First-principles data

| Crystal | Symmetry | System | Functional | Result | experimental value |
|---|---|---|---|---|---|
| GeSiTa | P3212 | - | PBEsol | lattice parameter a 4.853 angstrom; c-axis length 6.645 angstrom; crystal density 10.35 g/cm3; average nearest-neighbor distance ⟨dNN⟩ 2.609 angstrom; shortest Ta–neighbor distance in the first coordination shell 2.629 angstrom; longest Ta bond length in the first coordination shell 2.858 angstrom | - |
| C14 Co2Ta | - | no spin | PBE | lattice parameter a 4.750 angstrom; c-axis length 7.753 angstrom; crystal density 13.10 g/cm3; average nearest-neighbor distance ⟨dNN⟩ 2.501 angstrom | Co2Ta (α, MgZn2 type, P63/mmc): a = 4.797, c = 7.827 Å (X-ray diffraction), density = 12.73 g/cm³ (X-ray density, X-ray diffraction) |